formula, method, remark, result
gas-phase insertion pathway from MoOCl3 + SiCl2 to MoO(SiCl3)Cl2, ωB97M-V//ωB97X-D3(BJ), this method missed its lab check on transition metals' reaction enthalpies, reaction enthalpy at 298 K -169.5 kJ/mol; Gibbs energy of reaction at 100 °C and 1 bar -100.5 kJ/mol; Gibbs energy of reaction at 200 °C and 1 bar -81.1 kJ/mol; Gibbs energy of reaction at 300 °C and 1 bar -61.7 kJ/mol; Gibbs energy of reaction at 400 °C and 1 bar -42.3 kJ/mol
gas-phase reaction BiEt3 → BiHEt2 + C2H4, CCSD(T)//PBE0-D3(BJ), not checked against measurements, reaction enthalpy at 298 K 104.5 kJ/mol